| Formula | Symmetry | System | Method | Result |
|---|---|---|---|---|
| Ga3PAs2 | Imm2 | - | RPBE+D3 | ΔH_f -0.39 eV atom⁻¹ |
| TaSi2 | I4/mmm | (001) surface plane, 8.2 Å film | PBEsol | mean nearest-neighbour (NN) spacing 2.551 Å; slab thickness between the outermost nuclei 6.343 Å; minimum distance between any two atoms 2.539 Å |